## tetragonal MgScZnPt [P4mm, #99]
WC+SOC results
remark: doubtful
mean Fermi velocity: 5.082 10⁵ m/s

## monoclinic AuGeAs2 [C2/m, #12], under 20 GPa
HISS+SOC results
remark: doubtful
mean Fermi velocity: 10.72 10⁵ m/s

## SrGe2Bi [P4/mmm]
LAK results
remark: doubtful
mean Fermi velocity: 5.724 10⁵ m/s

## tetragonal ScNb2Si [P4/mmm, #123], using the ScNb2Al cell parameters
HSE results
remark: doubtful
mean Fermi velocity: 3.647 10⁵ m/s

## tetragonal BaYAu2 [P4/mmm, #123]
MS-B86bl results
mean Fermi velocity: 4.730 10⁵ m/s

## L12-ordered AgCu3, using the PdCu3 cell parameters
LAK results
remark: doubtful
mean Fermi velocity: 9.579 10⁵ m/s

## Ca3Zn [Pm-3m], on the lattice of Ca3Mg
r2SCAN+SOC results
remark: doubtful
mean Fermi velocity: 3.566 10⁵ m/s

## hexagonal ordered Ba0.75Sr0.25 [P-6m2, #187]
DFT-LDA results
remark: doubtful
mean Fermi velocity: 2.160 10⁵ m/s

## orthorhombic AgRuGa [Pmmm, #47]
GGA-PBEsol results
remark: doubtful
mean Fermi velocity: 5.145 10⁵ m/s

## BaRh2Cd [R-3m]
HSE results
remark: doubtful
mean Fermi velocity: 5.439 10⁵ m/s

## tetragonal CaZn2In [P4/mmm, #123]
GAM results
remark: doubtful
mean Fermi velocity: 7.916 10⁵ m/s

## tetragonal TiPtNiZn [I-4m2, #119], -0.75% [100] uniaxial strain
LAK results
mean Fermi velocity: 2.039 10⁵ m/s

## Au2CdZn [P4/mmm]
SOGGA results
remark: doubtful
mean Fermi velocity: 12.37 10⁵ m/s

## Ti3Sn [Pm-3m], -0.5% uniaxial strain along [111]
vdW-DF-cx results
remark: doubtful
mean Fermi velocity: 1.903 10⁵ m/s

## cubic VTaNbIr [F-43m, #216]
optB88-vdW results
remark: doubtful
mean Fermi velocity: 2.730 10⁵ m/s

## Au2SbTe [P-6m2]
LDA (VWN) results
remark: doubtful
mean Fermi velocity: 8.700 10⁵ m/s